r²SCAN gives an O atom (neighbours Ga at 1.82 Å (which has 3 O), Ga at 1.87 Å (4 O), Ga at 1.91 Å (5 O); 3.06 Å from the defect) at an O vacancy holding one H (charge 0; as H on metal; the missing O was bonded to 1 In and 2 Ga; nearest metals Ga at 1.8 Å, Ga at 2.2 Å, In at 2.2 Å, Ga at 2.9 Å and Ga at 3.3 Å) in amorphous In-Ga mixed oxide with a molar In-to-Ga ratio of 1:5 (remark: not checked against measurements; a learned potential made the glass; it may ionize in a larger cell; this form is never the stable one in HSE06) an A_iso(¹⁷O) of -58.1 MHz, a principal ¹⁷O HFCC (smallest in magnitude) of -50.4 MHz, an intermediate-magnitude principal value of the ¹⁷O hyperfine tensor of -50.7 MHz and a ¹⁷O hyperfine principal value (largest in magnitude) of -73.1 MHz. LAK on r2SCAN geometries predicts that an O atom (neighbours Ga at 1.91 Å (which has 3 O), Zn at 1.93 Å (4 O), Zn at 2.00 Å (4 O), Zn at 2.00 Å (4 O); 3.81 Å from the defect) at an O vacancy holding one H (charge 0; as H on metal; the missing O was bonded to 1 In, 1 Ga and 1 Zn; nearest metals Ga at 2.1 Å, Zn at 2.2 Å, In at 2.2 Å, Zn at 3.3 Å and Zn at 3.5 Å) in a-In–Ga–Zn–O with cation ratio In:Ga:Zn = 1:3:6 (remark: not checked against measurements; a learned potential made the glass; it may ionize in a larger cell; this form is never the stable one in HSE06) has an A_iso(¹⁷O) of -77.5 MHz, a principal ¹⁷O HFCC (smallest in magnitude) of -68.4 MHz, an intermediate-magnitude principal value of the ¹⁷O hyperfine tensor of -68.5 MHz and a ¹⁷O hyperfine principal value (largest in magnitude) of -95.7 MHz.